DFT results

| Formula | Space group | Theory | Volume [Å³/atom] |
|---|---|---|---|
| La₅YTa₂O₁₄ | C2/m, No. 12 | DFT (PBEsol) | 14.4 |
| In₃Al₂PAs₄ | R3m, No. 160 | DFT (PBE) | 26.5 |
| TeSe₂ | P1, No. 1 | PET-OMAD-S (machine-learned potential) | 26.0 |
| LaCu₂Ge₂ | I4/mmm, No. 139 | DFT (PBEsol) | 17.7 |